DFT results

ordered AlAs$_{0.5}$P$_{0.5}$ in No. 115 / SCAN / minimum optical phonon frequency ω$_{min}$ at the Γ point (imaginary modes negative) 125.1 cm^-1
ordered Sn$_{0.5}$Ge$_{0.5}$Se$_{2}$, 2D sheet / PET-OMAD-S (machine-learned potential) / minimum optical phonon frequency ω$_{min}$ at the Γ point (imaginary modes negative) 63.01 cm^-1
rock-salt SnP in Fm-3m, -4.5% uniaxial strain along [001] / vdW-DF2 / minimum optical phonon frequency ω$_{min}$ at the Γ point (imaginary modes negative) -105.4 cm^-1
tetragonal ZrO$_{2}$, +1.2% strain applied along the [001] axis / rigid-ion Morse (force field) (remark: doubtful: this method may have relaxed the cell to another structure than the given one) / minimum optical phonon frequency ω$_{min}$ at the Γ point (imaginary modes negative) 423.7 cm^-1
α-Ti, shear strain of +5.4% between the [0001] and [1-100] directions / PET-MAD-S 1.6 (machine-learned potential) / minimum optical phonon frequency ω$_{min}$ at the Γ point (imaginary modes negative) 113.0 cm^-1
ordered SrZr$_{0.5}$Ti$_{0.5}$O$_{3}$ in No. 225, constrained to the Ba$_{2}$ZrTiO$_{6}$ lattice / MACE-MPA-0 (machine-learned potential) / minimum optical phonon frequency ω$_{min}$ at the Γ point (imaginary modes negative) -114.1 cm^-1
Cs$_{2}$AgGaCl$_{6}$ in No. 164, +2.4% strain applied along the [0001] axis / PBE / minimum optical phonon frequency ω$_{min}$ at the Γ point (imaginary modes negative) 30.34 cm^-1
TiNbCN in No. 123, constrained to the HfNbCN lattice / PET-MAD-S 1.6 (machine-learned potential) / minimum optical phonon frequency ω$_{min}$ at the Γ point (imaginary modes negative) 129.8 cm^-1
MgGeO$_{3}$ in No. 99 / PBE+D3(BJ) / minimum optical phonon frequency ω$_{min}$ at the Γ point (imaginary modes negative) -62.44 cm^-1 / mean clamped-ion dielectric constant 3.724 / orientationally averaged refractive index in the long-wavelength limit 1.930 / linear birefringence (e-ray index minus o-ray index) -0.061 [measured: MgGeO3 (phase not stated): refractive index = 1.759 (at 589 nm, greatest principal value)]
Zr$_{2}$Ta$_{3}$C$_{5}$ in No. 12 / MACE-MPA-0 (machine-learned potential) / minimum optical phonon frequency ω$_{min}$ at the Γ point (imaginary modes negative) 101.5 cm^-1
6H-CdI2 in P-3m1 / PET-OMAD-S+D3(BJ) (machine-learned potential) / minimum optical phonon frequency ω$_{min}$ at the Γ point (imaginary modes negative) 18.19 cm^-1
ordered TaAs$_{1.5}$P$_{0.5}$ in No. 8, +1% strain applied along the [001] axis / PBEsol / minimum optical phonon frequency ω$_{min}$ at the Γ point (imaginary modes negative) 125.9 cm^-1
Cd$_{3}$Zn$_{3}$SeTe$_{5}$ in No. 8 / Stillinger-Weber (force field) / minimum optical phonon frequency ω$_{min}$ at the Γ point (imaginary modes negative) 48.12 cm^-1
ordered Cd$_{0.5}$Hg$_{0.5}$CS$_{3}$ in No. 148 / PET-OMat-S (machine-learned potential) / minimum optical phonon frequency ω$_{min}$ at the Γ point (imaginary modes negative) -71.73 cm^-1
K2Na3F5 in I4/mmm / PBEsol / minimum optical phonon frequency ω$_{min}$ at the Γ point (imaginary modes negative) 61.86 cm^-1 / mean clamped-ion dielectric constant 1.961 / orientationally averaged refractive index in the long-wavelength limit 1.400 / linear birefringence (e-ray index minus o-ray index) -0.012
ordered Hf$_{0.5}$Zr$_{0.5}$ in No. 187, biaxial ε$_{∥}$ = +1%, (0001) plane / SevenNet-l3i5 (machine-learned potential) / minimum optical phonon frequency ω$_{min}$ at the Γ point (imaginary modes negative) 67.89 cm^-1
CuBeAs in No. 194 / PBEsol (remark: doubtful) / minimum optical phonon frequency ω$_{min}$ at the Γ point (imaginary modes negative) -162.0 cm^-1
wurtzite CdS, pressure: 1 GPa / PBEsol / minimum optical phonon frequency ω$_{min}$ at the Γ point (imaginary modes negative) 41.58 cm^-1
AsSbSeTe2, sheet, on the lattice of ScSbSeTe2 / PET-OMat-S (machine-learned potential) / minimum optical phonon frequency ω$_{min}$ at the Γ point (imaginary modes negative) 37.54 cm^-1
Mg$_{3}$S$_{2}$Se in No. 164, +2% (11-20) biaxial strain, out-of-plane dimension fixed / LDA / minimum optical phonon frequency ω$_{min}$ at the Γ point (imaginary modes negative) 102.6 cm^-1 / mean clamped-ion dielectric constant 5.907
ScPb$_{2}$AsO$_{6}$ in No. 123 / MACE-MPA-0 (machine-learned potential) / minimum optical phonon frequency ω$_{min}$ at the Γ point (imaginary modes negative) -238.1 cm^-1
YCd$_{3}$ in No. 225, pressure: 3 GPa / optB88-vdW / minimum optical phonon frequency ω$_{min}$ at the Γ point (imaginary modes negative) 106.7 cm^-1
Hf$_{2}$SiC in No. 123 / PET-OMAD-S (machine-learned potential) / minimum optical phonon frequency ω$_{min}$ at the Γ point (imaginary modes negative) -43.89 cm^-1
CaCdSn$_{2}$ in No. 123, +2.4% (001) biaxial strain, out-of-plane dimension fixed / PET-OMat-S (machine-learned potential) / minimum optical phonon frequency ω$_{min}$ at the Γ point (imaginary modes negative) 30.21 cm^-1